Computed values

orthorhombic RhSiTa (013) (#62) / r2SCAN meta-GGA / work function: 4.43 eV
orthorhombic CdMgSSe (#31) / HSE06 hybrid DFT / net magnetic moment: 0.00 μB/atom